Calculated properties

ωB97M-V/SMD//B3LYP-D4 with 12 explicit outer waters plus a DLPNO-CCSD(T) correction found without them run on anation of [RhCl2(H2O)4]⁺ by Cl⁻ to yield [RhCl3(H2O)3] and H2O in aqueous medium (remark: the same calculation in ωB97M-V/SMD missed its lab check; the method's mean absolute error on like measurements is 2.3 log units) finished: log K for binding at 25 °C = 3.1
r²SCAN run on dinickel silicide (space group Pnma), interstitial Pd diffusion, b is the shortest and c the longest lattice vector (remark: not checked against measurements; the whole cell distorts, so it may depend on the cell's size) finished: diffusion barrier along [010] = 1.42 eV, barrier to long-range 3D migration = 1.58 eV, highest saddle-point energy along the Pd diffusion path relative to bulk Pd = 4.54 eV